| formula | space group | theory | result |
|---|---|---|---|
| AuCs$_{5}$O$_{2}$Pd | #123 | HSE06 | calculated smallest direct gap 0.66 eV; calculated band gap with SOC 0.60 eV; calculated spin-orbit-corrected direct band-gap energy 0.60 eV |
| WMoTeSe3 | P-6m2 | r2SCAN+rVV10 shifted to the HSE06 gap | calculated absorption edge offset above E$_{g}$ 0.66 eV; direct-transition absorption onset at α = 10 × 10⁴ cm⁻¹ 1.78 eV; 589 nm absorption coefficient due to k-conserving transitions 20 per μm; ideal solar conversion efficiency of a 0.5 micron thick PV cell without phonon-assisted absorption 15.2 % |
| BaLaFeTiO6 | F-43m | r2SCAN+U shifted to the HSE06 gap | refractive index extrapolated to infinite wavelength 2.27; high-frequency dielectric constant ε$_{∞}$ 5.13; real refractive index (589 nm) 2.35; Abbe no. 19; direct-transition absorption onset at α = 1 × 10⁴ cm⁻¹ 3.44 eV; calculated absorption edge offset above E$_{g}$ 0.09 eV |
| CrIr$_{2}$Ti$_{3}$ | #65 | r2SCAN | ω$_{p}$ 2.93 eV; Fermi-surface rms average of v$_{F}$ 4.26 ×10⁵ m/s; bulk resistivity × electron mean free path 27.3 ×10⁻¹⁶ Ω m²; minimum plasma frequency 2.76 eV; ω$_{p}$,max 3.02 eV; best-axis ρλ 24.1 ×10⁻¹⁶ Ω m² |
| CuFGeLa | #129 | r2SCAN | electric field gradient V$_{zz}$ at La 2.53 ×10²¹ V/m²; lanthanum electric field gradient (EFG) asymmetry parameter 0.00; magnitude of the La quadrupole coupling constant 12.6 MHz; position of the highest-frequency peak in the lanthanum NQR spectrum 2.70 MHz; electric field gradient V$_{zz}$ at Cu 0.28 ×10²¹ V/m²; copper electric field gradient (EFG) asymmetry parameter 0.00 |
| Ba$_{2}$N$_{4}$RbRe | #4 | r2SCAN | heat of formation -0.88 eV/atom |
| Se$_{6}$Tl$_{3}$U$_{2}$Y | #12 | r2SCAN+rVV10 | distance to the convex hull 12 meV atom⁻¹; cohesive energy 4.63 eV/atom; D$_{calc}$ 7.72 g cm⁻³; formation energy per atom including spin-orbit coupling -1.275 eV/atom |
| Y3Au4Al2 | Amm2 | r2SCAN | density of states at the Fermi level with spin-orbit coupling 0.63 per eV per atom |
| TiIrTe4 | P2/m | r2SCAN+rVV10 | partial DOS of Ti 3d states at E$_{F}$ per eV and Ti atom 0.49; partial DOS of Ir 5d states at E$_{F}$ per eV and Ir atom 0.64; partial DOS of Te 5s states at E$_{F}$ per eV and Te atom 0.008; partial DOS of Te 5p states at E$_{F}$ per eV and Te atom 0.41 |
| AuTa$_{3}$V$_{8}$ | #156 | r2SCAN | net spin moment 0.00 μB per atom |
| RbBaDyBr6 | P-31c | r2SCAN+rVV10 | magnitude of the Ba quadrupole coupling constant 28.8 MHz; position of the highest-frequency peak in the barium NQR spectrum 14.4 MHz; electric field gradient V$_{zz}$ at Br 7.49 ×10²¹ V/m²; bromine electric field gradient (EFG) asymmetry parameter 0.82; magnitude of the Br quadrupole coupling constant 55.9 MHz; position of the highest-frequency peak in the bromine NQR spectrum 30.9 MHz |
| CuTe$_{3}$ | #166 | r2SCAN+rVV10 | unscreened Drude plasma frequency ħω_p 7.03 eV; lowest bare plasma energy over all polarisations 6.19 eV; lowest plasmon excitation energy 17.47 eV; plasmonic figure of merit −ε′/ε″ at 633 nm 2.4; absorptance averaged over the solar spectrum in the opaque limit 14 %; visible light transmittance of a 10 nm film 21 % |